Calculated properties

Q: What does LAK ΔSCF on r2SCAN geometries give for an O atom (neighbours Ga at 1.91 Å (which has 5 O), Ga at 1.92 Å (5 O), Zn at 1.94 Å (4 O); 2.79 Å from the defect) at an O vacancy holding one H (charge +1; as H on metal; the missing O was bonded to 1 Ga and 3 Zn; nearest metals Ga at 1.8 Å, Zn at 1.9 Å, Zn at 2.9 Å, Zn at 3.1 Å and Ga at 3.3 Å) in amorphous InGaZnO4 (cooled at 3 K/ps) (remark: not checked against measurements; a learned potential made the glass; includes a lasting rearrangement of the glass; without the cell's charged background, about 0.2 eV higher per unit of positive charge)?
A: The O 1s BE shift vs. mean O BE of the defect-free film is 0.31 eV.